Calculated properties

zinc-blende GaP in F-43m, vacancy of P, net spin 0 μB at charge +1 and 1 μB at charge 0 by r²SCAN (remark: one charge is never the lowest (negative U); one vibration describes it poorly; the carrier changes its orbital on the way; such barriers missed their lab check, and real ones can be far lower) => non-radiative electron-capture barrier by Marcus theory, starting from charge state +1 0.12 eV, classical barrier for hole capture at charge state 0 (configuration-coordinate diagram) 0.73 eV, Eb (Marcus), hole capture, q = 0 0.20 eV
a-InGaZnO4 (6.9 OH/nm²), band of the bend of OH bonded to two Zn (mixed with the bend of OH bonded to Ga and In; the lower in wavenumber of 2 such; one mode per cell) at the reacting site after the step O-SiH2(NEt2)* + H2O → O-SiH2(OH)* + HNEt2 (earlier: SiH2(NEt2)2 binds at O-H and loses NEt2 as HNEt2), supercell cross-section 1.2 nm² by rev-vdW-DF2 (remark: such values missed their lab check in r2SCAN+rVV10; one small patch, and a learned potential made the glass; the product may have lower forms) => harmonic frequency 679 1/cm
ordered Hf0.5Zr0.5O2 in Pc, complex of yttrium on the zirconium site and hydrogen at an interstitial site (Y_Zr–H_i), μ_tot(q = -1) = 1 μB, μ_tot(q = -2) = 0 μB, q = -1 in a metastable atomic configuration by HSE06 + one-dimensional multiphonon theory (remark: one charge is never the lowest (negative U); the host also self-traps holes; near or past the s-wave limit, so it only shows fast capture; depends on where the coupling is taken; such values missed their lab check badly, and real capture can be far faster) => direct MPE hole capture cross section at 300 K (initial charge -2) 6.1e-14 cm², direct MPE hole capture cross section at 150 K (initial charge -2) 7.3e-14 cm², direct MPE hole capture cross section at 450 K (initial charge -2) 6.6e-14 cm², direct multiphonon rate coefficient for hole capture at T = 300 K into the defect with initial charge q = -2 4.5e-07 cm³/s, apparent activation energy Eσ for hole capture at charge -2, from the cross-section near 300 K 0.00 eV
dried a-SiO2 with strained, exposed Si atoms and 1.4 free OH groups per nm², C atom (bonded to 2 H, N and C) of intact adsorbed (3-aminopropyl)triethoxysilane, areal coverage of 0.69 per square nanometer by r2SCAN+rVV10 (remark: one small patch, and a learned potential made the glass; the surface is metastable, as it has a lower form) => bonded C–H distance 1.09 Å, bonded C–N distance 1.49 Å, r(C-C) 1.53 Å, Δz above the uppermost heavy atom of the adsorbate-free surface 1.0 Å